vdW-DF predicts that the (110) surface of Co4ZnAl5 in P4/mmm (4.0 Å film) (remark: doubtful: it includes the strain energy of another functional's geometry) has a surface energy γ of 1.72 J/m2.
WC predicts that Ca2HN(110) in No. 227 (8.8 Å film) (remark: doubtful: it includes the strain energy of another functional's geometry) has a surface energy γ of 1.26 J/m2.
PBEsol predicts that the (110) surface of Fe5Pt3PdNi in P4mm (5.6 Å film) has a surface energy γ of 2.44 J/m2.
PBEsol gives CMoTi(110) in No. 109 (7.5 Å film) a surface energy γ of 3.12 J/m2.